First-principles data

C<sub>18</sub>H<sub>10</sub>Cl<sub>2</sub>O<sub>2</sub>Se<sub>2</sub> [P-1, No. 2], pressure: 2 GPa / r2SCAN+D3(BJ) / volume: 10.2 Å³ per atom